Computed values

## gas-phase ligand exchange Ir(acac)(cod) + TiCl4 → Ir(cod)Cl + Ti(acac)Cl3, acac: acetylacetonate, cod: 1,5-cyclooctadiene
ωB97X-D3(BJ) results
R_Ir–O (reacting bond in reactant 1): 2.06 angstrom
Mayer bond order of the reacting Ir-O bond in the first reactant: 0.87
Ir Hirshfeld charge (first reactant): 0.20 e
bond distance d(Ti–Cl) (reactant 2, reacting bond): 2.16 angstrom
Mayer bond order of the reacting Ti-Cl bond in the second reactant: 1.20
charge on the titanium centre in the second reactant by Hirshfeld partitioning: 0.42 e